First-principles data

Task: estimate the PET-MAD-S 1.6 (machine-learned potential) result for Ag2FBr (Amm2) (remark: without LO-TO splitting).
Answer: top optical phonon 181 cm-1

Task: estimate the GFN1-xTB (tight binding) result for a sheet of NbSSe.
Answer: density of states within about 0.2 eV of the Fermi level 1.536 states/eV per atom

Task: estimate the DFT-PBEsol result for Sr3CuFe2O6 (P4/mmm) (-1.6% biaxial strain in the (001) plane).
Answer: density of states within about 0.4 eV of the Fermi level 0.426 states/eV per atom, spin polarisation near the Fermi level -56.39 %, largest spin moment on one atom 2.246 μB and mean in-plane stress, positive in tension -4.054 GPa

Task: estimate the HSE03 result for tin dioxide (P42/nmc) (lattice fixed to that of ZrO2).
Answer: calculated band gap 2.2 eV
In the lab, unstrained SnO2 (rutile, P42/mnm) shows a band gap of 3.7 eV.